{"compound": "(111)-oriented Rh surface", "system": "slab thickness = 15.3 Å", "method": "PBEsol", "mean nearest-neighbour distance [Å]": 2.651, "film thickness (nucleus to nucleus) [Å]": 13.01, "minimum distance between any two atoms [Å]": 2.641}
{"compound": "(001)-oriented PdSn4 surface", "space_group": "Ccce, No. 68", "system": "slab thickness = 9.6 Å", "method": "PBEsol", "mean nearest-neighbour distance [Å]": 2.691, "film thickness (nucleus to nucleus) [Å]": 8.555, "minimum distance between any two atoms [Å]": 2.658}